[VO(H<sub>3</sub>SiO<sub>4</sub>)(OH)(H<sub>2</sub>O)<sub>3</sub>]+ (solvent: water), distorted octahedral, singlet, ligand bound by 1 O, protonated at O ×3; ligand, in any protonation state: silicate
functional: B3LYP-D4/C-PCM with no outer waters
O-H bond distance (most positive H): 0.973 angstrom
E<sub>ZPE</sub>: 369.8 kJ mol⁻¹
CN(V): 6

amorphous phase of InGaZnO<sub>4</sub> (270 K/ps quench), In atom (with a share of the trapped electrons; neighbours O at 2.05, 2.13 and 2.18 Å; nearest metal In at 2.80 Å; 4.16 Å from the defect) at an O vacancy holding one H (charge -1; as H on metal; the missing O was bonded to 2 In and 2 Ga; nearest metals Ga at 1.8 Å, Ga at 2.3 Å, In at 2.5 Å, Zn at 3.4 Å and In at 3.5 Å)
functional: r²SCAN
remark: such values missed their lab check, which had only other elements; a learned potential made the glass; the structure isn't a minimum in HSE06; it may ionize in a larger cell; metals trap two of the electrons, and in HSE06 such forms are almost never as stable as charge +1; includes a lasting rearrangement of the glass
C_Q(¹¹⁵In): 297 MHz
EFG asymmetry parameter η: 0.68